First-principles data

| Crystal | Symmetry | Case | Functional | Remark | Result |
|---|---|---|---|---|---|
| gas-phase silylation Ir(Me-amd)(CO)2 + SiH4 → Ir(SiH3)(CO)2 + HMe-amd | - | HMe-amd: N,N'-dimethylacetamidine, Me-amd: N,N'-dimethylacetamidinate | r2SCAN-D4//ωB97X-D3(BJ) | not checked against measurements | enthalpy change at 298 K from the separated reactants to the singlet activated complex of step 2 of 2 37.8 kJ/mol |
| In-Ga-Zn oxide (amorphous, 3:2:1 metal atomic ratio) | - | O atom (bonded to 2 In and 1 Zn; 3.55 Å from the defect) at interstitial H (charge -1; as a hydroxyl; nearest metals Ga at 2.4 Å, Zn at 2.6 Å, In at 2.7 Å, Ga at 2.8 Å and In at 2.9 Å) | r2SCAN | not checked against measurements; a learned potential made the glass; it may ionize in a larger cell; metals trap two of the electrons, and in HSE06 such forms are almost never as stable as charge +1; without the cell's charged background, about 0.2 eV higher per unit of positive charge; with the core hole its sign may differ | initial-state O 1s core-level binding energy shift relative to the O average in the defect-free film 0.14 eV; initial-state O 1s core-level binding energy shift relative to the same atom in the defect-free structure 0.11 eV |
| C | Fd-3m | interstitial Na, charge +1, no free-carrier scattering, 1e20 defects/cm³ | HSE06 (partly with r2SCAN force constants) + T-matrix and Boltzmann transport | the same calculation in r2SCAN missed its lab check on dopants that give free carriers; from a small supercell, whose images affect the defect strongly | lattice thermal conductivity at room temperature with defect scattering from force-constant changes only (defect mass neglected) 838 W/(m·K) |
| gas-phase ion-pair formation e⁻ + PhCN → C7H4N⁺ (SMILES N#Cc1[c]cccc1) + H⁻ + e⁻ | - | parent molecule: benzonitrile | r2SCAN-D4//ωB97X-D3(BJ) | not checked against measurements | minimum energy thermochemically required for the reaction at 0 K 12.99 eV |
| the sublimation 1/2 Al2(OSiMe3)2H4(s) → AlC3H11OSi(g) | - | molecular crystal, space group C2/c, 2 formula units per primitive cell | rev-vdW-DF2 | this method missed its lab check on differences between like compounds; this functional's sublimation energies depend on the pseudopotentials | static sublimation energy without vibrational contributions 174.5 kJ/mol; latent heat of sublimation at 298 K, estimated by subtracting 2RT from the static energy 169.6 kJ/mol |
| beta-Ga2O3 | C2/m | Cl on O's site, on the 4i site with 3 Ga neighbours at a mean 1.91 Å, in the growth that favours it most, with chemical potentials relative to the elements of -1.74 eV for Cl and -3.37 eV for O | r2SCAN with HSE06 band edges + a hydrogenic model with r2SCAN's band mass | not converged with the cell's size; not checked against measurements | formation energy E_f of the defect with charge 0 for a Fermi level at the top of the valence band 2.18 eV |
| non-crystalline Al2O3 with 7.2 surface OH groups per square nanometer | - | trimethylindium adsorbed, 1.11 nm² supercell, gas pressure 10 Pa | transition-state theory on optB88-vdW//r2SCAN+rVV10 | not checked against measurements; includes a surface proton's move; one patch of a glass that a learned potential made; the slab has a lower form | lg θ_eq for molecular adsorption at 250 °C, with no reactions considered -3.1 |
| HfRe2 | P63/mmc | r2SCAN structure | LAK + Boltzmann transport with a constant mean free path | the same calculation in r2SCAN missed its lab check | n_H(295 K) from the magnitude of the mean Hall coefficient 10.5 ×10²² cm⁻³; μ_H(295 K) per nm of mean free path 0.488 cm²/Vs |
| the gas-phase dissociation Co(SiH3)(CO)⁻ → Co(CO) + SiH3⁻ | - | - | ωB97M-V//ωB97X-D3(BJ) | not checked against measurements; unsure, as CCSD(T) disagrees; spin-contaminated | E_diss at 0 K 2.73 eV |
| gas-phase reaction Ga(acac) → Ga + acac | - | acac: acetylacetonato | ωB97M(2)//PBE0-D3(BJ) | not checked against measurements | bond dissociation enthalpy at 298 K 423.2 kJ/mol |
| amorphous ternary oxide containing indium and gallium in a mole ratio of 3 to 1 | - | O atom (bonded to 2 In and 1 Ga; 2.69 Å from the defect) at an O vacancy holding one H (charge -1; as H on metal; the missing O was bonded to 3 In and 1 Ga; nearest metals Ga at 1.6 Å, In at 2.3 Å, In at 2.6 Å, In at 3.0 Å and In at 3.6 Å) | r2SCAN | not checked against measurements; a learned potential made the glass; it may ionize in a larger cell; metals trap two of the electrons, and in HSE06 such forms are almost never as stable as charge +1; without the cell's charged background, about 0.2 eV higher per unit of positive charge; with the core hole its sign may differ | initial-state O 1s core-level binding energy shift relative to the O average in the defect-free film -0.16 eV; initial-state O 1s core-level binding energy shift relative to the same atom in the defect-free structure 0.20 eV |
| reactant complex of the gas-phase oxidative addition Rh(acac)(CO) + SiH2Cl2 → Rh(SiH2Cl)(acac)Cl(CO) | - | singlet; acac: acetylacetonate | ωB97M-V//ωB97X-D3(BJ) | not checked against measurements | enthalpy relative to the separated reactants at 298 K -85.1 kJ/mol |